Calculated properties

V_N near the SiO2/GaN(1-100) interface, 6.2 Å into the GaN from interface 1, total charge +2, reaction: H in the N vacancy → the vacancy + H on a nearby anion
functional: HISS
remark: one path at one site in one model; not checked against measurements
reaction energy (final less initial state): 1.33 eV

regular O atom near the interface of SiO2 on Si0.75Ge0.25(001) strained to Si, 0.3 Å into the Si0.75Ge0.25 from interface 1, total charge +1, reaction: H in a bond of the channel → H on the interface's O
functional: HISS
remark: one path at one site in one model; not checked against measurements
reaction energy (final less initial state): 0.21 eV

dangling bond on an N atom bonded to two Si and one Ga, near Si3N4/polar-Al0.25Ga0.75N interfaces, 1.4 Å into the amorphous Si3N4 from interface 1, the metal face, (0001), of Al0.25Ga0.75N against Si3N4, total charge 0, reaction: N-H → bare N + H on a nearby anion
functional: HSE
remark: one path at one site in one model; not checked against measurements
reaction energy (final less initial state): 0.98 eV

a Ge dangling bond (backed by three Ge) near the interface of SiO2 on Ge(001), 0.7 Å into the Ge from interface 1, total charge 0, reaction: Ge• + HCl → Ge-Cl + H
functional: r2SCAN+rVV10
remark: one path at one site in one model; the released atom ends up bonded, not free; an end point may not be fully relaxed; the reactants have a lower arrangement; not checked against measurements
reaction energy (final less initial state): -0.37 eV

normal Si–O bond close to the interface of HfO2/SiO2 on Si(110), 1.0 Å into the amorphous SiO2 from interface 1, the upper (110) face of Si against SiO2, total charge 0, reaction: among the atoms of Si-O + H2, a step that breaks H-H and forms O-H and Si-H
functional: RPBE
remark: one path at one site in one model; may include a change elsewhere in the stack; the reactants have a lower arrangement; not checked against measurements
reaction energy (final less initial state): 0.72 eV

a Si dangling bond (backed by three Si) near the interface of Al2O3 on Si(001), 0.5 Å into the Si from interface 2, the lower (001) face of Si against Al2O3, total charge 0, reaction: Si-F + H2O → Si-OH + HF
functional: HSE
remark: one path at one site in one model; an end point may not be fully relaxed; the path dips below its end; not checked against measurements
reaction energy (final less initial state): 0.43 eV